DFT results

When KNaSnS2 [C2/m] is calculated with r2SCAN+rVV10, the in-plane electron mass is 0.47 m_0, the density-of-states mass of conduction electrons is 0.88 m_0, the NC (300 K) is 2.1e+19 per cm³, the spacing of the two lowest CBs is 0.33 eV, the hole effective mass is 3.4 m_0 and the in-plane hole effective mass is 2.5 m_0. We ran DFT (r2SCAN) on La2Ir4AlSn3 [P-4m2] and found that its La 5d projected DOS at the Fermi level (states/eV per La atom) is 0.89, its La 4f projected DOS at the Fermi level (states/eV per La atom) is 0.11, its Ir 5d projected DOS at the Fermi level (states/eV per Ir atom) is 0.52, its Al 3p projected DOS at the Fermi level (states/eV per Al atom) is 0.65, its Sn 5s projected DOS at the Fermi level (states/eV per Sn atom) is 0.040 and its Sn 5p projected DOS at the Fermi level (states/eV per Sn atom) is 0.44. When AlSiS3 [P-31m] is calculated with hybrid DFT (HSE06), the calculated minimum direct energy gap is 3.24 eV and the calculated band gap including spin-orbit coupling is 3.11 eV. When Ca2MnSi2 [C2/m] is calculated with DFT (r2SCAN), the avg. Bader vol. (Ca) is 14.6 Å^3, the avg. Bader vol. (Mn) is 17.4 Å^3 and the avg. Bader vol. (Si) is 30.7 Å^3. We ran DFT (r2SCAN) on SrBON [P21/c] and found that its electron m* at 2° relative to [10−1] is 0.49 m_0, its effective mass of electrons along the crystallographic b axis is 0.67 m_0 and its electron mass in a direction 22° away from the perpendicular to the b–c plane is 0.97 m_0. We ran r2SCAN+rVV10 on CsMgNpTe3 [Cmcm] and found that its absolute value of the spin moment μS at the Np site (SOC included) is 3.72 Bohr magnetons and its total spin magnetic moment with spin-orbit coupling is 3.88 μB per formula unit. When KCeUS4 [Imma] is calculated with r2SCAN+rVV10, the absolute value of the spin moment μS at the Ce site (SOC included) is 0.93 Bohr magnetons, the absolute value of the spin moment μS at the U site (SOC included) is 1.81 Bohr magnetons and the total spin magnetic moment with spin-orbit coupling is 1.91 μB per formula unit. We ran r2SCAN+rVV10 on BaYAgSeS2 [Cmcm] and found that its calculated minimum direct energy gap is 1.99 eV. When CaNi9Si2 [I41/amd] is calculated with DFT (r2SCAN), the nickel 3d occupation number per atom is 8.9, the mean energy of the filled nickel 3d states measured from the Fermi level is -1.92 eV, the silicon 3p occupation number per atom is 3.1 and the mean energy of the filled silicon 3p states measured from the Fermi level is -4.75 eV. We ran r2SCAN+rVV10 on Y6SnTe3S2 [C2/m] and found that its Y–S nearest-neighbor distance is 2.80 Å, its Y–Sn nearest-neighbor distance is 2.93 Å and its Y–Te nearest-neighbor distance is 3.05 Å. We ran DFT (r2SCAN) on Mg2Ti2Ir3 [R-3m] and found that its worst-axis resistivity scaling figure of merit ρ0 × λ is 24.4 ×10⁻¹⁶ Ω m². We ran DFT (r2SCAN) on Mg2ZrPt5 [I4/mmm] and found that its mean Bader charge on magnesium atoms is 1.61 e, its mean Bader charge on zirconium atoms is 1.95 e and its mean Bader charge on platinum atoms is -1.04 e. We ran DFT (r2SCAN) on Ta3Nb4In [P4/mmm] and found that its mean Bader charge on tantalum atoms is -0.09 e, its mean Bader charge on niobium atoms is 0.22 e and its mean Bader charge on indium atoms is -0.59 e. When Zr5Sb3As [P63/mcm] is calculated with DFT (r2SCAN), the worst-axis resistivity scaling figure of merit ρ0 × λ is 22.3 ×10⁻¹⁶ Ω m². When MgTi8O16 [P1] is calculated with r2SCAN+U, the elastic stiffness constant C11 is 249 GPa, the elastic stiffness constant C12 is 113 GPa, the elastic stiffness constant C13 is 118 GPa, the elastic stiffness constant C22 is 255 GPa, the elastic stiffness constant C23 is 100 GPa and the elastic stiffness constant C33 is 255 GPa. We ran DFT (r2SCAN) on FeZnAl2 [P4/mmm] and found that its interband ε2 at 3 eV is 19 and its interband ε2 at 5 eV is 14. When K2SnP2 [Ibam] is calculated with r2SCAN with spin–orbit coupling, the valence-band spin splitting Δv is 0.00 meV, the spin-splitting parameter α of the valence band is 0.00 eV Å, the conduction-band spin splitting Δc is 0.00 meV and the coefficient α of the linear-in-k spin splitting in the conduction band is 0.00 eV Å. We ran DFT (r2SCAN) on La2InSn [Amm2] and found that its In–Sn nearest-neighbor distance is 2.96 Å, its La–In nearest-neighbor distance is 3.37 Å and its La–Sn nearest-neighbor distance is 3.38 Å. We ran hybrid DFT (HSE06) on CuInAl4Se8 [C2] and found that its calculated VBM–CBM gap is 1.74 eV. When FeNi [P63/mmc] is calculated with DFT (r2SCAN), the interband ε2 at 0.5 eV is 51, the interband ε2 at 0.75 eV is 45, the interband ε2 at 1 eV is 25, the interband ε2 at 1.25 eV is 19, the interband ε2 at 1.5 eV is 22 and the interband ε2 at 2 eV is 18. When Cr2S3 [P21/m] is calculated with DFT (r2SCAN), the chromium 3d occupation number per atom is 4.7, the Cr 3d-band center vs. VBM (occupied states) is -2.31 eV, the sulfur 3p occupation number per atom is 4.6 and the S 3p-band center vs. VBM (occupied states) is -3.17 eV. When Cu3As [P-3m1] is calculated with DFT (r2SCAN), the ΔEf is 0.06 eV atom⁻¹. In the lab, Cu3As (phase not stated) shows a formation enthalpy of -2.8 kcal/mol (298 K). When YGa6 [P4/nbm] is calculated with DFT (r2SCAN), the principal EFG component Vzz at the Y site is -2.23 ×10²¹ V/m² and the asymmetry parameter of the electric field gradient at Y is 0.00. When Y2IrPd [P4/mmm] is calculated with DFT (r2SCAN), the g(EF) is 0.43 per eV per atom. When NiTi4(PO4)6 [R-3] is calculated with r2SCAN+U, the μ_0M_s is 0.054 T. We ran r2SCAN+U shifted to the HSE06 gap on Na2Li2MoO4 [P-1] and found that its n∞ is 1.90, its high-frequency dielectric constant is 3.62, its refractive index at a wavelength of 589 nm is 1.97, its optical birefringence (λ → ∞) is 0.203, its Δn at 589 nm is 0.250 and its E_onset (direct absorption, α = 1/μm) is 2.92 eV. We ran DFT (r2SCAN) on Sc6SbAs5 [C2/m] and found that its worst-axis resistivity scaling figure of merit ρ0 × λ is 52.3 ×10⁻¹⁶ Ω m². We ran DFT (r2SCAN) on Ca2LaAu [Pnma] and found that its La–Au nearest-neighbor distance is 3.01 Å and its Ca–Au nearest-neighbor distance is 3.03 Å. When Hf2Co5AlB2 [P4/mbm] is calculated with DFT (r2SCAN), the Co–B nearest-neighbor distance is 2.08 Å, the Hf–B nearest-neighbor distance is 2.51 Å and the Co–Al nearest-neighbor distance is 2.52 Å. We ran hybrid DFT (HSE06) on CaPtF6 [P-31c] and found that its calculated VBM–CBM gap is 4.86 eV. We ran r2SCAN+rVV10 on the 197Au Mössbauer spectrum of cubic antiperovskite K3AuO and found that its Au Mössbauer ΔEQ is 0.00 mm/s. We ran r2SCAN+U+rVV10 on KCoRuCl6 [C2] and found that its CBM effective mass is 36.00 m_0.